HSE06 gives the (010) La3GeS2 surface [Immm] (8.9-Å-thick slab) a density of states within about 0.2 eV of the Fermi energy of 0.291 states/eV per atom.
r²SCAN gives a neutral carbon vacancy (V_C) (next to 5 Hf and 1 Zr) in HfZrCN [P4mm] (48 atoms per supercell) a density of states within about 0.4 eV of the Fermi energy of 0.243 states/eV per atom.
HSE06 predicts that a gadolinium dopant on a lanthanum site (Gd_La) in LaRhBN [P4/nmm] (1 in every 8 substituted) has a density of states within about 0.4 eV of the Fermi energy of 0.136 states/eV per atom, a spin polarization near the Fermi level of 0.32 %, a total spin moment ms of the cell of 7.018 μ_B and a maximum local spin moment of 6.985 μ_B.
BEEF-vdW gives HfAl2Ga [F222] a mean atomic volume of 17.2 Å³/atom.
rev-vdW-DF2 predicts that TaMo3Se8 [Pmm2] has a ΔHf of -0.71 eV atom⁻¹.
HSE06 gives a neutral Fe vacancy in FeCoGa [I4mm] (27-atom cell) a density of states within about 0.4 eV of the Fermi energy of 0.266 states/eV per atom, a spin polarization near the Fermi level of -30.83 %, a total spin moment ms of the cell of 38.69 μ_B and a maximum local spin moment of 3.104 μ_B.
HSE06 predicts that a thallium dopant on an indium site (Tl_In) in TaRu2In [P4/mmm] (1 in every 8 substituted) has a calculated energy gap between occupied and unoccupied states of 0.000 eV.
PET-OMAD-S (machine-learned potential) predicts that a cadmium dopant on an antimony site (Cd_Sb) in ordered SrPd2P1.5Sb0.5 [P-4m2] (1 in every 4 substituted) has a substitutional energy of 0.45 eV.
HSE06 gives Hg substituting for Al (site 2 of 3) in In4Al3P3As4 [Cm] (1 in 9) a substitutional energy of 2.24 eV.
GGA-PBEsol predicts that the (010) Sc6SiTe5 surface [C2/m] (12.2-Å-thick slab) has a density of states within about 0.2 eV of the Fermi energy of 0.681 states/eV per atom.
PBEsol+D3(BJ) gives Sb substituting for Si (site 1 of 4) in SnSi4C5 [P3m1] (1 in 16) (remark: doubtful: it includes the strain energy of another functional's geometry) a substitutional energy of 4.04 eV.
optB88-vdW gives Ca2PdZn7 [C222] (remark: doubtful) a density of states within about 0.4 eV of the Fermi energy of 0.403 states/eV per atom.
r2SCAN+D3(BJ)-ATM predicts that a neutral rhodium vacancy (V_Rh) (site 2 of 4) in Sc3Rh7P4 [C2/m] (28 atoms per supercell) (remark: doubtful: the average over energy may be far from the value at the Fermi level itself, and can even change the other way) has a density of states within about 0.4 eV of the Fermi energy of 0.511 states/eV per atom.
GGA-PBEsol gives the (100) Tc2P3 surface [C2/m] (15.3-Å-thick slab) a density of states within about 0.2 eV of the Fermi energy of 0.400 states/eV per atom.
SevenNet-l3i5 (machine-learned potential) gives the (100) surface of Cd2HgS2Se [Cmc21] (6.3 Å film) a surface energy γ of 0.30 J m-2.
GGA-PBEsol gives N substituting for Te in Bi2O2Te [I4/mmm] (1 in 5) (remark: doubtful: a missing or small moment may come from starting with too little spin, or none) a density of states within about 0.4 eV of the Fermi energy of 0.267 states/eV per atom.
HSEsol+SOC gives a two-dimensional (2D) nanosheet of AgSb2F12 (silver(II) hexafluoroantimonate) [P-1] (layer count 2) a density of states within about 0.2 eV of the Fermi energy of 0.259 states/eV per atom.
GGA-PBEsol predicts that the (010) ordered Sn0.25Si0.75 surface [Imm2] (slab thickness 6.6 Å, H-passivated) has an EA of 3.82 eV.
optB88-vdW gives a hafnium dopant on a tantalum site (Hf_Ta) (13-fold site) in Ta3Mn [P4/mmm] (1 in every 24 substituted) (remark: doubtful: it includes the strain energy of another functional's geometry) a substitutional energy of 0.20 eV.
HSE06 predicts that a neutral Ag-on-Pt antisite in LaPt2Ag3 [P6/mmm] (36-atom cell, from the pure elements) (remark: doubtful: it includes the strain energy of another functional's geometry) has an E_f of 0.69 eV.
HISS predicts that the (010) ordered Mg0.2Cd0.4Hg0.4Te surface [Imm2] (9.2-Å-thick slab) has a calculated min. direct gap of 2.107 eV.
HISS predicts that a barium dopant on a lanthanum site (Ba_La) in double perovskite NaLa2RuO6 (1 in every 8 substituted) (remark: not the ground state) has a total spin moment ms of the cell of 11 μ_B and a maximum local spin moment of 1.945 μ_B.
HSE06+D3 predicts that a sheet of NaCN4H3O [Pmma] (2 layers) has a calculated E_gap of 6.10 eV.
HSE06 predicts that a hydrogen dopant on an oxygen site (H_O) (site 4 of 6) in MgO (magnesium oxide) [P3m1] (1 in every 24 substituted) has a calculated energy gap between occupied and unoccupied states of 0.000 eV.